Simulation summary

Within HISS, Al5Ni2Nb(100) surface (space group No. 139) (7.9 Å slab) is found to have a WF of 4.42 eV.